First-principles data

- CHC* dissociation to C2* + H* over Si-terminated TiSi(210) (lattice constants b < c < a): harmonic transition-state theory on RPBE//rev-vdW-DF2 log10 k_fwd (s⁻¹) at 200 °C 1.5, log10 k_fwd (s⁻¹) at 300 °C 3.5, log10 k_fwd (s⁻¹) at 400 °C 5.0, log10(k_rev/s⁻¹) at 300 °C, per site at unit coverages 7.7
- NHNH_ad → 2 NH_ad on W(110): harmonic transition-state theory on rev-vdW-DF2 (remark: this method missed its lab check on barriers) log10 k_fwd (s⁻¹) at 200 °C 12.1, log10 k_fwd (s⁻¹) at 300 °C 12.4, log10 k_fwd (s⁻¹) at 400 °C 12.5, log10(k_rev/s⁻¹) at 300 °C, per site at unit coverages -10.9, log₁₀ of the surface reaction probability per collision from the gas phase at 300 °C 0.0
- BO* + * → B* + O* on Rh(211), with * a surface site: harmonic transition-state theory on RPBE//rev-vdW-DF2 log10 k_fwd (s⁻¹) at 200 °C -5.4, log10 k_fwd (s⁻¹) at 300 °C -2.3, log10 k_fwd (s⁻¹) at 400 °C -0.1, log10(k_rev/s⁻¹) at 300 °C, per site at unit coverages 4.6
- the reaction Ir(C2H4)2(Cp)* → Ir(cyclo[CCHCHCHCH])(C2H4)2* + H* on Ir(111): harmonic transition-state theory on rev-vdW-DF2 (remark: this method missed its lab check on barriers; the barrier may be too low, as DFT didn't follow the whole path; no saddle, as the path falls straight to the products) log10 k_fwd (s⁻¹) at 200 °C 12.7, log10 k_fwd (s⁻¹) at 300 °C 12.8, log10 k_fwd (s⁻¹) at 400 °C 12.9, log10(k_rev/s⁻¹) at 300 °C, per site at unit coverages -11.2, log₁₀ of the surface reaction probability per collision from the gas phase at 300 °C 0.0
- SiH2Cl* → SiH2* + Cl* on Ni(111): harmonic transition-state theory on r2SCAN+rVV10//rev-vdW-DF2 (remark: the same calculation in rev-vdW-DF2 missed its lab check on barriers) log10 k_fwd (s⁻¹) at 200 °C 9.4, log10 k_fwd (s⁻¹) at 300 °C 9.9, log10 k_fwd (s⁻¹) at 400 °C 10.2, log10(k_rev/s⁻¹) at 300 °C, per site at unit coverages 7.1
- the reaction RuHCl(CO)3* + H* → RuCl(CO)3* + H2* on Ru(0001): harmonic transition-state theory on r2SCAN+rVV10//rev-vdW-DF2 (remark: the same calculation in rev-vdW-DF2 missed its lab check on barriers; a ligand is bound by another atom than usual; only an estimate, as no saddle converged) log10(kf/s⁻¹) at 200 °C, per site at unit coverages 4.9, log10(kf/s⁻¹) at 300 °C, per site at unit coverages 6.7, log10(kf/s⁻¹) at 400 °C, per site at unit coverages 8.1
- elementary step CH2NH2* → CHNH2* + H* on the Si-terminated (011) surface of PtSi (axes b < a < c): harmonic transition-state theory on optB88-vdW//rev-vdW-DF2 (remark: the same calculation in rev-vdW-DF2 missed its lab check on barriers) log10 k_fwd (s⁻¹) at 200 °C 3.6, log10 k_fwd (s⁻¹) at 300 °C 5.4, log10 k_fwd (s⁻¹) at 400 °C 6.7, log10(k_rev/s⁻¹) at 300 °C, per site at unit coverages 4.5
- the reaction CHCHCHC* → CHCHCH* + C* on Si-terminated C54-TiSi2(111): harmonic transition-state theory on rev-vdW-DF2 (remark: this method missed its lab check on barriers; the surface itself rearranges; the saddle has no imaginary mode on a rigid slab; the barrier may be too low, as DFT didn't follow the whole path) log10 k_fwd (s⁻¹) at 200 °C -0.6, log10 k_fwd (s⁻¹) at 300 °C 1.9, log10 k_fwd (s⁻¹) at 400 °C 3.6, log10(k_rev/s⁻¹) at 300 °C, per site at unit coverages -0.1
- CCCCC* → CCC* + C2* on Si-terminated RhSi(011) (MnP type, lattice parameters b < a < c): harmonic transition-state theory on RPBE//rev-vdW-DF2 (remark: a much lower path may exist) log10 k_fwd (s⁻¹) at 200 °C -7.5, log10 k_fwd (s⁻¹) at 300 °C -4.0, log10 k_fwd (s⁻¹) at 400 °C -1.4, log10(k_rev/s⁻¹) at 300 °C, per site at unit coverages 3.1
- bond scission in CHCHCHCH* yielding CHCHCCH* + H* on hexagonal MoSi2(10-11) terminated by Si atoms: harmonic transition-state theory on RPBE//rev-vdW-DF2 log10 k_fwd (s⁻¹) at 200 °C 5.8, log10 k_fwd (s⁻¹) at 300 °C 7.1, log10 k_fwd (s⁻¹) at 400 °C 8.1, log10(k_rev/s⁻¹) at 300 °C, per site at unit coverages 3.7
- surface reaction C2H5(a) → CH3(a) + CH2(a) on NiSi(010) terminated by both Ni and Si atoms (cell with b < a < c): harmonic transition-state theory on optB88-vdW//rev-vdW-DF2 (remark: the same calculation in rev-vdW-DF2 missed its lab check on barriers) log10 k_fwd (s⁻¹) at 200 °C -9.8, log10 k_fwd (s⁻¹) at 300 °C -5.9, log10 k_fwd (s⁻¹) at 400 °C -3.2, log10(k_rev/s⁻¹) at 300 °C, per site at unit coverages -9.6
- reaction AlCpI* → Al(Cp)* + I* on Al-terminated Al3Ta(110): harmonic transition-state theory on r2SCAN+rVV10//rev-vdW-DF2 (remark: the same calculation in rev-vdW-DF2 missed its lab check on barriers) log10 k_fwd (s⁻¹) at 200 °C 10.0, log10 k_fwd (s⁻¹) at 300 °C 10.5, log10 k_fwd (s⁻¹) at 400 °C 10.8, log10(k_rev/s⁻¹) at 300 °C, per site at unit coverages 12.8
- the reaction cyclo[C(CCH)CCHCHCHCH]* → cyclo[C(C)CCHCHCHCH]* + CH* on Mo(110) precovered with 10.7 O per nm², 1.12 nm² cell: harmonic transition-state theory on RPBE//rev-vdW-DF2 (remark: the layer rearranges into a higher form than its reference, and a lower one may exist; the layer has a lower arrangement that the search missed; the barrier may be too high, as the path starts above the reactants' lowest state) log10 k_fwd (s⁻¹) at 200 °C -5.5, log10 k_fwd (s⁻¹) at 300 °C -2.3, log10 k_fwd (s⁻¹) at 400 °C -0.1
- reaction Al(CH3)3* → Al(CH3)2* + CH3* on Al-terminated θ-CuAl2(001) precovered with 2.2 hfac per nm², 1.83 nm² cell, hfac: hexafluoroacetylacetonate: harmonic transition-state theory on optB88-vdW//rev-vdW-DF2 (remark: the same calculation in rev-vdW-DF2 missed its lab check on clean surfaces' barriers; the layer rearranges into a lower form than its reference; the surface itself rearranges; counts from the reactant's rearranged layer; the search may have missed a lower arrangement of the layer; may be too fast, as any rise to the separated fragments isn't counted) log10 k_fwd (s⁻¹) at 200 °C 4.5, log10 k_fwd (s⁻¹) at 300 °C 5.5, log10 k_fwd (s⁻¹) at 400 °C 6.2
- reaction Co(CH3NC(CH3)NCH2)* → Co* + CH3NC(CH3)NCH2* on Co/Si-terminated CoSi(100) precovered with 6.8 SiCl per nm², 1.17 nm² cell: harmonic transition-state theory on RPBE//rev-vdW-DF2 (remark: the layer has a lower arrangement that the search missed; the saddle has no imaginary mode on a rigid slab; the layer rearranges into a lower form than its reference) log10 k_fwd (s⁻¹) at 200 °C 5.4, log10 k_fwd (s⁻¹) at 300 °C 6.6, log10 k_fwd (s⁻¹) at 400 °C 7.5
- COOH* → CO2* + H* on Pt(111): harmonic transition-state theory on optB88-vdW//rev-vdW-DF2 (remark: the same calculation in rev-vdW-DF2 missed its lab check on barriers) log10 k_fwd (s⁻¹) at 200 °C 8.0, log10 k_fwd (s⁻¹) at 300 °C 9.1, log10 k_fwd (s⁻¹) at 400 °C 9.8, log10(k_rev/s⁻¹) at 300 °C, per site at unit coverages 5.0
- elementary step Mo(NH2)Cl* → Mo(HCl)(NH)* on β-Mo2N(001) with Mo/N termination: harmonic transition-state theory on optB88-vdW//rev-vdW-DF2 (remark: the same calculation in rev-vdW-DF2 missed its lab check on barriers; the program warned about an electronic state) log10 k_fwd (s⁻¹) at 200 °C -14.2, log10 k_fwd (s⁻¹) at 300 °C -9.2, log10 k_fwd (s⁻¹) at 400 °C -5.7
- reaction Ta(N(CH3)2)2(NH2)* + H* → Ta(N(CH3)2)(NH2)* + HN(CH3)2* on N-terminated ε-TaN(10-11): harmonic transition-state theory on rev-vdW-DF2 (remark: this method missed its lab check on barriers; the saddle is only one stage's, and another may be higher; DFT didn't follow the whole path) log10(kf/s⁻¹) at 200 °C, per site at unit coverages -12.6, log10(kf/s⁻¹) at 300 °C, per site at unit coverages -8.0, log10(kf/s⁻¹) at 400 °C, per site at unit coverages -4.7, log10(k_rev/s⁻¹) at 300 °C, per site at unit coverages -2.2
- splitting of Ta(CO)4* into Ta(CO)3* and CO* on the TaSi2(10-12) surface with silicon as the outermost layer: harmonic transition-state theory on optB88-vdW//rev-vdW-DF2 (remark: the same calculation in rev-vdW-DF2 missed its lab check on barriers; the surface itself rearranges; the barrier may be too low, as DFT didn't follow the whole path) log10 k_fwd (s⁻¹) at 200 °C 10.3, log10 k_fwd (s⁻¹) at 300 °C 10.8, log10 k_fwd (s⁻¹) at 400 °C 11.2
- the reaction CH2C(O)CHNCH2O* → CH2C(O)CHNCHO* + H* on Cu(111): harmonic transition-state theory on rev-vdW-DF2 (remark: this method missed its lab check on barriers) log10 k_fwd (s⁻¹) at 200 °C 4.5, log10 k_fwd (s⁻¹) at 300 °C 6.0, log10 k_fwd (s⁻¹) at 400 °C 7.0, log10(k_rev/s⁻¹) at 300 °C, per site at unit coverages 4.3
- surface reaction N(CH3)3* → CH3N(CH2)CH3* + H* on the Al-terminated γ-TiAl(110) surface: harmonic transition-state theory on optB88-vdW//rev-vdW-DF2 (remark: the same calculation in rev-vdW-DF2 missed its lab check on barriers) log10 k_fwd (s⁻¹) at 200 °C -2.9, log10 k_fwd (s⁻¹) at 300 °C -0.2, log10 k_fwd (s⁻¹) at 400 °C 1.7, log10(k_rev/s⁻¹) at 300 °C, per site at unit coverages -0.5, log₁₀ of the surface reaction probability per collision from the gas phase at 300 °C -7.8
- AlF2* → AlF* + F* on the Al-terminated Al3Ti(110) surface: harmonic transition-state theory on r2SCAN+rVV10//rev-vdW-DF2 (remark: the same calculation in rev-vdW-DF2 missed its lab check on barriers) log10 k_fwd (s⁻¹) at 200 °C 5.8, log10 k_fwd (s⁻¹) at 300 °C 7.1, log10 k_fwd (s⁻¹) at 400 °C 8.0, log10(k_rev/s⁻¹) at 300 °C, per site at unit coverages 11.7
- CNH2* → CNH* + H* on the Sc/Si-terminated ScSi(010) surface (lattice constants c < a < b): harmonic transition-state theory on rev-vdW-DF2 (remark: this method missed its lab check on barriers; the program warned about an electronic state) log10 k_fwd (s⁻¹) at 200 °C 6.1, log10 k_fwd (s⁻¹) at 300 °C 7.5, log10 k_fwd (s⁻¹) at 400 °C 8.4
- CH3CHNCH3* dissociation to CH3CNCH3* + H* on the RhAl(110) surface exposing both Al and Rh: harmonic transition-state theory on rev-vdW-DF2 (remark: this method missed its lab check on barriers) log10 k_fwd (s⁻¹) at 200 °C 12.4, log10 k_fwd (s⁻¹) at 300 °C 12.6, log10 k_fwd (s⁻¹) at 400 °C 12.7, log10(k_rev/s⁻¹) at 300 °C, per site at unit coverages 6.4, log₁₀ of the surface reaction probability per collision from the gas phase at 300 °C 0.0